DFT-r2SCAN run on TaP2 in C2/m finished: Ta-site bond length averaged over the 8 nearest neighbours = 2.597 Å